Computed values

At the HSE06 on r²SCAN geometries level, an O atom (bonded to 1 In and 3 Zn; 3.86 Å from the defect) at an O vacancy holding one H (charge -1; as H on metal; the missing O was bonded to 1 Ga and 2 Zn; nearest metals Ga at 1.7 Å, Zn at 1.9 Å, Zn at 2.1 Å, Ga at 3.2 Å and Ga at 3.6 Å) in InGaZnO4 with an amorphous structure (remark: such values missed their lab check; a learned potential made the glass; it may ionize in a larger cell; metals trap two of the electrons, and in HSE06 such forms are almost never as stable as charge +1) shows a ¹⁷O C_Q of -2.61 MHz.